1. clean Ru(0001), reaction [C4H9S]* + Hf(OtBu)4 → OtBu* + [C4H9S]Hf(OtBu)3 (Hf(OtBu)4 = tetrakis(tert-butoxo)hafnium) at a full inhibitor layer of butanethiol (bound by BuSH → C4H9S* + ½ H2; 5.7 per nm²), 1.57 nm² supercell, gas pressure 10 Pa: transition-state theory on r2SCAN+rVV10 (remark: not checked against measurements; a surface atom is drawn up, over an unknown barrier; an inhibitor lifts off the surface, over an unknown barrier; from a constrained structure, not a true saddle; the final products' energy is unknown; with estimated vibrations) log10 of the net rate per site in s⁻¹ at 150 °C, ignoring competing reactions -93.6, log10 of the net rate per site in s⁻¹ at 250 °C, ignoring competing reactions -76.8, log10 of the net rate per site in s⁻¹ at 350 °C, ignoring competing reactions -65.3
2. the gas-phase reaction RuI3 + NH3 → RuI2(NH2) + HI: PBE0-D3(BJ) (remark: not checked against measurements; the saddle lies below the separated products; the products need a change of spin; the barrier from the reactants' complex may be much higher) enthalpy of activation at 298 K (one step, relative to separated reactants) 76.5 kJ mol⁻¹, entropy of the transition state relative to the separated reactants at 298 K and 1 bar, single step -133 J/(mol K)
3. wurtzite GaN co-doped with Mg (8.33% of cation sites) and Sn (8.33% of cation sites), σ = 0, single SQS configuration, Ga40Mg4Sn4N48: LDA (remark: not checked against measurements) static dielectric constant in the c-plane, strain-clamped 10.15, low-frequency dielectric constant for E ∥ c, clamped cell 11.44
4. TaSi2 in P6422, (11-20) surface, outer planes as cut: Si2/Ta2Si2/TaSi2/Si2 at depths of 0.0/0.1/1.3/2.4 Å: optB88-vdW//rev-vdW-DF2 (remark: not checked against measurements) surface energy σ 2.07 J m⁻²